{"compound": "Al2RhRu", "system": "(110)-oriented film, ca. 10 Å thick", "method": "DFT-r2SCAN", "D(E) averaged from about 0.2 eV below to about 0.2 eV above EF [states/eV per atom]": 0.527}
{"compound": "CoPt(11-20)", "space_group": "#166", "system": "8.0 Å thick layer", "method": "DFT-r2SCAN", "D(E) averaged from about 0.2 eV below to about 0.2 eV above EF [states/eV per atom]": 0.951, "spin polarization near EF [%]": -71.07, "maximum atom-resolved spin moment [Bohr magnetons]": 2.164}
{"compound": "CaGaN", "space_group": "#129", "method": "DFT-PBE", "D(E) averaged from about 0.2 eV below to about 0.2 eV above EF [states/eV per atom]": 0.146}
{"compound": "CrLiRu2", "space_group": "#225", "method": "DFT (LDA)", "D(E) averaged from about 0.2 eV below to about 0.2 eV above EF [states/eV per atom]": 0.830, "average Fermi velocity [10⁵ m/s]": 3.427}
{"compound": "Si4VW(010)", "space_group": "#65", "system": "3.9 Å thick layer", "method": "DFT-r2SCAN", "D(E) averaged from about 0.2 eV below to about 0.2 eV above EF [states/eV per atom]": 1.081}
{"compound": "ordered Ta0.5Nb0.5C", "space_group": "#123", "method": "WC", "D(E) averaged from about 0.2 eV below to about 0.2 eV above EF [states/eV per atom]": 0.332, "average Fermi velocity [10⁵ m/s]": 8.718}
{"compound": "ordered Zr0.5Ti0.5C(010)", "space_group": "#59", "system": "6.8 Å thick layer", "method": "DFT-PBE", "D(E) averaged from about 0.2 eV below to about 0.2 eV above EF [states/eV per atom]": 0.187}
{"compound": "Ta", "system": "(110) film, about 14 Å thick", "method": "DFT (LDA)", "D(E) averaged from about 0.2 eV below to about 0.2 eV above EF [states/eV per atom]": 1.283}
{"compound": "ordered WGe0.5Si1.5(010)", "space_group": "#38", "system": "4.6 Å thick layer", "method": "DFT-PBE", "remark": "doubtful", "D(E) averaged from about 0.2 eV below to about 0.2 eV above EF [states/eV per atom]": 0.754}
{"compound": "N4PSc5", "space_group": "#87", "method": "DFT (LDA)", "D(E) averaged from about 0.2 eV below to about 0.2 eV above EF [states/eV per atom]": 0.072}
{"compound": "CsCl-type CoHf", "method": "DFT-PBE", "D(E) averaged from about 0.2 eV below to about 0.2 eV above EF [states/eV per atom]": 0.757, "average Fermi velocity [10⁵ m/s]": 4.000, "spin polarization near EF [%]": 12.81, "maximum atom-resolved spin moment [Bohr magnetons]": 1.028}
{"compound": "Al4PdZn", "space_group": "#97", "method": "WC", "D(E) averaged from about 0.2 eV below to about 0.2 eV above EF [states/eV per atom]": 0.360}